Task: estimate the PBEsol on rescaled r2SCAN geometries result for O diffusing interstitially in zirconium silicide (ZrSi<sub>2</sub>) in No. 63 (remark: not checked against measurements; an unconverged hop may be higher).
Answer: E<sub>m</sub> in the (010) plane (w/o ZPE) 0.64 eV and activation energy for migration in the (010) plane including r2SCAN zero-point energy 0.61 eV